Relaxed structures from a DFT study of interstitial Li at the Ga core of the 30° Shockley partial in GaAs (F-43m)

They can include metastable forms and reference structures, such as a clean host or a free molecule. Learned potentials proposed many of the starting structures, and made any amorphous part.

The defect in the dipole's cell (As288Ga288Li, charge +1), relaxed in r2SCAN:
577
Lattice="21.4436 -19.6645 0.9696 20.3312 19.6645 -0.8532 0 0 16.0337" pbc="T T T"
As 12.493 9.407 -0.358
Ga 28.718 10.228 -0.284
As 17.193 6.135 -0.181
Ga 26.448 6.944 -0.201
As 19.486 9.396 -0.162
As 26.422 9.393 -0.206
Ga 14.827 10.214 -0.232
Ga 21.802 10.21 -0.156
As 14.854 12.677 -0.206
As 21.908 2.853 -0.069
Ga 17.258 3.684 -0.116
Ga 24.208 3.675 -0.094
As 24.146 6.126 -0.149
Ga 19.513 6.944 -0.149
As 21.803 12.664 -0.121
Ga 17.187 13.485 -0.131
Ga 24.113 13.48 -0.149
As 24.136 15.934 -0.074
Ga 22.022 0.402 0.049
As 17.252 15.942 -0.045
Ga 19.583 16.778 -0.019
As 12.968 -0.455 0.144
Ga 15.213 0.415 0.056
Ga 26.857 -2.868 0.244
Ga 12.987 -2.916 0.29
As 29.291 -6.939 0.406
As 31.64 -3.596 0.405
Ga 10.728 -6.303 0.472
Ga 31.621 -6.082 0.5
As 10.756 -3.894 0.478
As 8.39 -7.004 0.598
Ga 6.099 -2.899 0.722
Ga 33.996 -2.823 0.853
As 6.139 -0.425 0.861
Ga 3.901 0.445 0.968
As 41.225 -0.422 1.101
Ga 38.94 0.418 1.167
As 4.219 2.887 1.205
As 34.141 -0.365 1.252
Ga 6.581 3.688 1.269
As 6.636 6.145 1.371
Ga 34.495 3.759 1.499
As 34.526 6.196 1.535
Ga 8.981 6.929 1.56
Ga 11.327 10.25 1.621
As 11.426 2.81 1.685
As 32.189 2.99 1.664
As 13.688 6.132 1.724
Ga 29.897 7.007 1.683
As 29.889 9.443 1.698
As 9.582 -0.62 1.767
Ga 13.742 3.676 1.8
As 27.614 6.142 1.795
Ga 16.015 6.947 1.808
As 15.999 9.403 1.786
As 22.958 9.392 1.845
Ga 18.324 10.213 1.84
Ga 25.266 10.206 1.807
As 25.261 12.656 1.837
As 18.43 2.859 1.913
As 25.372 2.858 1.915
Ga 20.741 3.674 1.924
Ga 27.662 3.69 1.859
As 20.676 6.125 1.864
Ga 22.987 6.94 1.856
As 18.339 12.67 1.876
Ga 20.658 13.488 1.894
As 30.038 -0.41 1.959
Ga 25.507 0.407 2.021
As 20.709 15.944 1.977
Ga 23.025 16.776 1.959
As 16.276 -0.414 2.116
As 23.212 -0.42 2.053
Ga 11.765 0.397 2.078
Ga 18.574 0.41 2.073
As 18.733 -16.784 2.21
Ga 21.047 -15.953 2.177
As 21.041 -3.684 2.194
Ga 16.408 -2.866 2.22
Ga 23.352 -2.871 2.197
As 21.107 -13.499 2.253
Ga 16.502 -12.663 2.312
Ga 23.428 -12.682 2.263
As 16.501 -10.216 2.336
As 23.449 -10.226 2.292
Ga 18.812 -9.402 2.292
Ga 25.774 -9.414 2.336
As 18.788 -6.951 2.276
As 25.766 -6.957 2.31
Ga 21.1 -6.137 2.26
As 14.116 -3.702 2.309
As 28.049 -3.68 2.292
Ga 30.37 -2.832 2.33
Ga 14.155 -6.155 2.354
Ga 28.091 -6.139 2.383
Ga 9.555 -3.008 2.41
As 30.448 -10.259 2.487
Ga 11.875 -9.436 2.469
As 11.861 -6.995 2.497
As 32.791 -6.937 2.54
Ga 32.156 0.654 2.487
Ga 7.231 -6.198 2.617
As 7.249 -3.755 2.671
Ga 7.493 0.416 2.748
Ga 35.132 -6.151 2.755
As 35.187 -3.688 2.84
Ga 37.543 -2.889 2.934
As 2.832 -0.423 2.977
Ga 0.55 0.423 3.037
As 37.769 -0.431 3.138
Ga 35.494 0.398 3.244
As 7.795 2.829 3.262
As 35.612 2.875 3.46
Ga 10.169 3.587 3.611
As 10.162 6.072 3.597
Ga 33.379 6.994 3.562
Ga 31.062 3.843 3.697
As 31.051 6.257 3.678
Ga 12.491 6.93 3.702
As 12.493 9.406 3.652
Ga 28.732 10.229 3.723
As 14.925 2.855 3.848
As 28.827 2.861 3.846
As 17.188 6.127 3.828
Ga 26.456 6.954 3.806
As 19.488 9.395 3.846
As 26.429 9.404 3.801
Ga 14.824 10.221 3.777
As 14.844 12.686 3.804
As 21.913 2.855 3.938
Ga 17.251 3.673 3.897
Ga 24.211 3.676 3.915
As 24.154 6.128 3.858
Ga 19.509 6.941 3.861
Ga 21.804 10.212 3.853
As 21.815 12.669 3.886
Ga 17.177 13.49 3.881
Ga 24.128 13.489 3.859
As 24.18 15.948 3.931
Ga 22.056 0.405 4.048
Ga 28.901 0.384 3.989
As 17.231 15.947 3.971
Ga 19.56 16.777 3.994
As 19.764 -0.417 4.068
As 26.621 -0.425 4.063
Ga 15.056 0.412 4.09
As 22.185 -16.78 4.174
Ga 17.583 -15.954 4.23
Ga 24.514 -15.95 4.186
As 17.576 -3.688 4.22
As 24.527 -3.693 4.225
Ga 19.877 -2.868 4.189
As 12.732 -0.434 4.201
As 17.639 -13.498 4.3
As 24.583 -13.496 4.271
Ga 19.952 -12.678 4.265
Ga 26.916 -12.684 4.335
As 19.965 -10.223 4.294
Ga 22.282 -9.409 4.292
As 15.327 -6.961 4.343
As 22.264 -6.955 4.274
Ga 17.63 -6.14 4.282
Ga 24.584 -6.146 4.299
Ga 12.94 -2.882 4.302
Ga 26.843 -2.87 4.26
As 13.048 -10.237 4.439
As 26.949 -10.223 4.354
Ga 15.349 -9.408 4.353
As 29.296 -6.935 4.413
As 31.656 -3.586 4.407
Ga 29.283 -9.41 4.463
Ga 10.67 -6.139 4.489
Ga 31.626 -6.073 4.505
As 10.636 -3.66 4.502
As 8.382 -6.989 4.606
Ga 6.168 -2.901 4.724
As 6.414 -0.437 4.819
Ga 34.036 -2.853 4.853
Ga 4.089 0.418 4.939
Ga 32.253 0.651 4.958
As 41.145 -0.422 5.125
Ga 38.858 0.42 5.196
As 4.248 2.875 5.204
As 34.382 -0.434 5.273
Ga 6.596 3.678 5.263
As 6.646 6.139 5.368
Ga 34.512 3.767 5.49
As 34.535 6.203 5.546
As 32.226 2.99 5.645
Ga 8.986 6.929 5.561
Ga 11.326 10.254 5.628
As 11.384 2.787 5.716
As 13.675 6.115 5.737
Ga 29.898 7.007 5.71
As 29.889 9.442 5.715
Ga 13.721 3.651 5.818
Ga 27.659 3.69 5.836
As 27.613 6.143 5.802
Ga 16.007 6.938 5.815
As 15.995 9.397 5.791
Ga 18.322 10.21 5.846
Ga 25.265 10.201 5.817
As 18.436 2.859 5.919
As 25.369 2.857 5.924
Ga 20.745 3.673 5.931
As 20.679 6.125 5.871
Ga 22.989 6.938 5.862
As 22.957 9.389 5.853
As 25.255 12.649 5.851
As 18.34 12.667 5.878
Ga 20.66 13.489 5.897
As 30.224 -0.36 5.96
Ga 18.593 0.41 6.046
As 20.715 15.945 5.973
Ga 23.031 16.783 5.952
As 16.302 -0.419 6.064
As 23.189 -0.422 6.08
Ga 25.476 0.405 6.053
As 18.714 -16.783 6.22
Ga 21.033 -15.951 6.187
As 21.038 -3.686 6.209
Ga 16.41 -2.871 6.213
Ga 23.348 -2.872 6.209
As 21.101 -13.497 6.262
Ga 16.507 -12.659 6.32
Ga 23.422 -12.674 6.273
As 16.504 -10.212 6.349
As 23.449 -10.219 6.3
Ga 18.813 -9.4 6.304
Ga 25.776 -9.407 6.346
As 18.787 -6.949 6.29
As 25.773 -6.948 6.318
Ga 14.16 -6.159 6.348
Ga 21.098 -6.138 6.273
As 14.118 -3.707 6.287
As 28.071 -3.662 6.295
Ga 30.396 -2.796 6.328
Ga 11.625 0.386 6.274
Ga 11.875 -9.44 6.443
As 11.864 -7.001 6.438
Ga 28.101 -6.125 6.389
As 30.449 -10.259 6.493
As 32.788 -6.933 6.549
Ga 7.226 -6.212 6.637
Ga 9.522 -3.007 6.627
As 7.224 -3.772 6.717
Ga 35.128 -6.15 6.776
As 35.175 -3.689 6.876
As 2.866 -0.414 6.914
Ga 7.349 0.436 6.949
Ga 37.527 -2.878 6.957
Ga 0.576 0.424 6.99
As 37.71 -0.418 7.2
As 9.515 -0.614 7.257
Ga 35.425 0.452 7.329
As 7.757 2.855 7.29
As 35.602 2.907 7.48
Ga 10.147 3.605 7.633
As 10.153 6.084 7.608
Ga 33.371 7.004 7.569
Ga 31.072 3.746 7.68
As 31.068 6.192 7.68
Ga 12.487 6.934 7.711
As 12.492 9.408 7.659
Ga 28.721 10.223 7.733
As 28.808 2.889 7.845
As 17.193 6.135 7.835
Ga 26.452 6.941 7.815
As 26.424 9.391 7.81
Ga 14.827 10.215 7.785
As 14.854 12.677 7.811
Ga 28.981 0.446 7.922
As 14.946 2.854 7.854
As 21.911 2.853 7.949
Ga 17.258 3.684 7.901
Ga 24.213 3.674 7.924
As 24.149 6.125 7.868
Ga 19.513 6.944 7.868
As 19.486 9.397 7.854
Ga 21.802 10.21 7.861
As 21.803 12.664 7.895
Ga 17.186 13.488 7.885
Ga 24.112 13.48 7.868
As 24.135 15.934 7.942
As 26.691 -0.412 8.039
As 17.251 15.944 7.969
Ga 19.582 16.78 7.997
As 19.725 -0.414 8.087
Ga 15.213 0.415 8.073
Ga 22.027 0.401 8.069
As 22.19 -16.781 8.172
Ga 17.582 -15.951 8.246
Ga 24.521 -15.953 8.183
As 17.561 -3.683 8.231
As 24.538 -3.685 8.231
Ga 19.865 -2.865 8.199
As 12.968 -0.455 8.161
As 17.639 -13.495 8.311
As 24.586 -13.498 8.27
Ga 19.952 -12.677 8.276
Ga 26.921 -12.695 8.336
As 19.969 -10.222 8.303
Ga 22.285 -9.406 8.302
As 22.271 -6.952 8.282
Ga 17.619 -6.136 8.293
Ga 24.59 -6.14 8.306
Ga 12.987 -2.916 8.307
Ga 26.856 -2.861 8.259
As 13.028 -10.214 8.448
As 26.95 -10.23 8.36
Ga 15.338 -9.406 8.362
As 15.312 -6.955 8.354
As 29.292 -6.938 8.422
As 31.64 -3.589 8.418
Ga 29.282 -9.413 8.47
Ga 10.729 -6.303 8.489
Ga 31.62 -6.074 8.516
As 10.757 -3.895 8.495
As 8.392 -7.008 8.615
Ga 6.098 -2.899 8.738
Ga 33.997 -2.818 8.874
As 6.138 -0.425 8.877
Ga 3.9 0.445 8.983
As 41.223 -0.421 9.116
Ga 38.937 0.417 9.176
As 4.218 2.887 9.221
As 34.177 -0.372 9.289
Ga 6.58 3.688 9.286
As 6.635 6.145 9.388
Ga 34.495 3.758 9.52
As 34.528 6.197 9.552
Ga 8.981 6.929 9.576
Ga 11.326 10.252 9.637
As 11.426 2.81 9.702
As 32.191 3.01 9.692
As 13.688 6.132 9.74
Ga 29.906 6.999 9.695
As 29.891 9.436 9.715
As 9.581 -0.62 9.783
Ga 13.741 3.676 9.817
As 27.619 6.14 9.812
Ga 16.015 6.947 9.824
As 15.999 9.403 9.802
Ga 25.267 10.205 9.823
As 18.43 2.859 9.93
As 25.378 2.857 9.933
Ga 20.741 3.674 9.94
Ga 27.669 3.687 9.867
As 20.677 6.126 9.88
Ga 22.987 6.94 9.872
As 22.958 9.392 9.861
Ga 18.324 10.214 9.856
As 18.339 12.67 9.891
As 25.261 12.656 9.853
Ga 20.658 13.489 9.91
As 30.036 -0.413 9.977
Ga 25.522 0.406 10.037
As 20.709 15.945 9.993
Ga 23.025 16.776 9.975
As 16.276 -0.414 10.133
As 23.223 -0.419 10.073
Ga 11.764 0.397 10.094
Ga 18.574 0.411 10.089
As 18.73 -16.785 10.224
Ga 21.044 -15.953 10.192
As 21.043 -3.683 10.211
Ga 16.408 -2.866 10.236
Ga 23.355 -2.869 10.214
As 21.106 -13.499 10.269
Ga 16.501 -12.662 10.329
Ga 23.427 -12.682 10.28
As 23.449 -10.226 10.308
Ga 18.812 -9.401 10.309
As 25.766 -6.957 10.327
As 18.789 -6.949 10.293
Ga 21.101 -6.136 10.277
As 14.116 -3.702 10.326
As 28.049 -3.681 10.306
Ga 30.369 -2.83 10.344
Ga 32.168 0.657 10.301
As 16.503 -10.214 10.353
Ga 25.774 -9.414 10.352
Ga 14.155 -6.155 10.371
Ga 28.091 -6.139 10.398
Ga 9.555 -3.009 10.426
As 30.448 -10.258 10.504
Ga 11.875 -9.436 10.486
As 11.861 -6.995 10.515
As 32.792 -6.934 10.556
Ga 7.232 -6.199 10.633
As 7.249 -3.755 10.687
Ga 35.134 -6.153 10.774
Ga 7.492 0.416 10.764
As 35.19 -3.692 10.857
Ga 37.547 -2.89 10.952
As 2.833 -0.423 10.992
Ga 0.551 0.424 11.051
As 37.79 -0.435 11.162
Ga 35.514 0.376 11.256
As 7.795 2.829 11.278
As 35.618 2.862 11.475
Ga 10.169 3.587 11.628
As 10.162 6.072 11.613
Ga 33.382 6.996 11.577
Ga 31.07 3.845 11.707
As 31.054 6.26 11.703
Ga 12.491 6.93 11.718
As 12.493 9.405 11.668
Ga 28.732 10.229 11.736
As 17.188 6.127 11.845
Ga 26.457 6.955 11.819
As 26.429 9.404 11.817
Ga 14.825 10.219 11.794
As 14.846 12.682 11.822
As 14.925 2.855 11.864
As 28.832 2.873 11.867
Ga 17.251 3.673 11.914
Ga 24.212 3.676 11.927
As 24.154 6.129 11.874
Ga 19.509 6.941 11.877
As 19.488 9.396 11.862
Ga 21.804 10.212 11.869
As 21.815 12.669 11.902
Ga 17.179 13.486 11.898
Ga 24.128 13.489 11.875
As 24.18 15.948 11.948
Ga 28.922 0.404 12.002
As 21.913 2.856 11.954
As 17.235 15.943 11.987
Ga 19.564 16.776 12.011
As 19.765 -0.416 12.084
As 26.642 -0.421 12.087
Ga 15.056 0.412 12.107
Ga 22.057 0.405 12.063
As 22.184 -16.78 12.189
Ga 17.583 -15.956 12.246
Ga 24.514 -15.95 12.202
As 17.577 -3.688 12.237
As 24.532 -3.69 12.242
Ga 19.878 -2.867 12.205
As 12.731 -0.434 12.217
As 17.641 -13.499 12.315
As 24.584 -13.495 12.287
Ga 19.953 -12.678 12.281
As 19.966 -10.223 12.31
Ga 22.283 -9.408 12.309
As 22.266 -6.953 12.291
Ga 17.631 -6.139 12.299
Ga 24.587 -6.144 12.316
Ga 12.939 -2.882 12.319
Ga 26.849 -2.868 12.276
Ga 26.916 -12.684 12.351
As 26.949 -10.223 12.371
Ga 15.35 -9.407 12.369
As 15.327 -6.96 12.36
As 29.296 -6.934 12.429
As 31.656 -3.584 12.424
As 13.05 -10.236 12.456
Ga 29.284 -9.409 12.48
Ga 10.669 -6.138 12.506
Ga 31.626 -6.072 12.521
As 10.636 -3.66 12.519
As 8.382 -6.989 12.622
Ga 6.168 -2.901 12.74
As 6.414 -0.437 12.836
Ga 32.268 0.654 12.773
Ga 34.037 -2.855 12.867
Ga 4.089 0.419 12.956
As 41.157 -0.424 13.144
Ga 38.875 0.421 13.211
As 4.248 2.875 13.22
As 34.38 -0.431 13.292
Ga 6.596 3.678 13.279
As 6.646 6.139 13.384
Ga 34.525 3.762 13.502
As 34.537 6.199 13.561
Ga 8.986 6.929 13.578
Ga 11.327 10.252 13.644
As 11.384 2.787 13.733
As 32.234 2.976 13.671
Ga 29.893 7.016 13.721
As 29.887 9.449 13.732
Ga 13.721 3.651 13.834
Ga 27.653 3.696 13.849
As 13.675 6.114 13.753
As 27.61 6.148 13.819
Ga 16.007 6.937 13.833
As 15.996 9.396 13.808
Ga 25.265 10.201 13.833
As 18.436 2.859 13.935
As 25.366 2.859 13.94
Ga 20.745 3.674 13.946
As 20.678 6.125 13.888
Ga 22.988 6.939 13.877
As 22.957 9.39 13.869
Ga 18.323 10.208 13.863
As 25.255 12.65 13.868
As 18.341 12.665 13.896
Ga 20.661 13.487 13.914
As 30.262 -0.35 13.996
As 20.716 15.944 13.991
Ga 23.032 16.783 13.969
As 16.301 -0.419 14.08
As 23.19 -0.422 14.095
Ga 18.592 0.41 14.061
Ga 25.475 0.407 14.063
As 18.719 -16.782 14.235
Ga 21.037 -15.951 14.204
As 21.039 -3.685 14.225
Ga 16.41 -2.871 14.229
Ga 23.349 -2.872 14.225
As 21.103 -13.496 14.279
Ga 16.509 -12.66 14.335
Ga 23.423 -12.673 14.29
As 23.45 -10.218 14.317
Ga 18.814 -9.401 14.321
As 18.787 -6.949 14.307
As 25.775 -6.946 14.335
Ga 21.099 -6.138 14.289
As 14.118 -3.707 14.304
As 28.076 -3.659 14.312
Ga 11.624 0.386 14.291
As 16.504 -10.212 14.366
Ga 25.777 -9.406 14.363
Ga 14.161 -6.158 14.364
Ga 28.104 -6.124 14.405
Ga 30.404 -2.8 14.352
As 30.449 -10.259 14.51
Ga 11.875 -9.438 14.458
As 11.864 -6.999 14.455
As 32.789 -6.935 14.565
Ga 9.522 -3.007 14.644
Ga 7.225 -6.211 14.652
As 7.223 -3.772 14.734
Ga 35.129 -6.153 14.792
As 35.176 -3.691 14.891
As 2.869 -0.415 14.932
Ga 37.53 -2.89 14.973
Ga 0.581 0.424 15.01
Ga 7.349 0.436 14.966
As 37.733 -0.43 15.217
As 9.515 -0.614 15.274
Ga 35.465 0.447 15.335
As 7.757 2.855 15.307
As 35.613 2.906 15.497
Li 32.218 0.869 15.649
As 10.153 6.083 15.625
Ga 33.381 7.007 15.583
Ga 10.147 3.604 15.65
Ga 31.05 3.786 15.699
As 31.068 6.217 15.697
Ga 12.487 6.933 15.727
Ga 28.95 0.446 15.948
As 14.946 2.854 15.871
As 28.797 2.894 15.862
As 19.722 -0.414 16.102
As 26.674 -0.418 16.057
As 22.193 -16.781 16.189
Ga 24.523 -15.953 16.2
As 17.56 -3.683 16.248
As 24.537 -3.686 16.248
Ga 19.865 -2.865 16.215
Ga 17.595 -15.948 16.263
As 17.641 -13.494 16.327
As 24.587 -13.498 16.287
Ga 19.954 -12.676 16.293
As 19.969 -10.222 16.32
Ga 22.286 -9.406 16.319
As 22.271 -6.952 16.299
Ga 17.619 -6.136 16.309
Ga 24.591 -6.141 16.323
Ga 26.922 -12.695 16.353
As 26.95 -10.231 16.377
Ga 15.339 -9.405 16.378
As 15.312 -6.955 16.371
As 13.028 -10.212 16.464
Ga 29.282 -9.415 16.487
